vacancy-ordered double perovskite Rb2SnCl6 (Fm-3m), +3% uniaxial strain along [110]; AM05 (remark: doubtful); hole effective mass (harmonic mean over directions): 1.706 m0
orthorhombic AlMo (#65), +3% uniaxial strain along [100]; PET-OMat-S (machine-learned potential); softest optical mode frequency at q = 0 (negative if unstable): 97.30 cm-1
orthorhombic W3GeSi5 (#44), +0.75% shear strain between [100] and [001]; MACE-MPA-0 (machine-learned potential); ΔE vs. the undeformed cell: 0.419 meV/atom; shearing stress (τ): 1.302 GPa
rhombohedral NiCoGe4 (#166); PET-OMat-S (machine-learned potential) (remark: without LO-TO splitting); highest Γ-point phonon frequency: 231 cm-1